Calculations on Fr2PaAt6 (Fm-3m) with r²SCAN+rVV10 yield an E_f of -1.25 eV/atom.
With r2SCAN meta-GGA, we obtain for Ti3In (I4/mmm) an E_f of -0.20 eV/atom.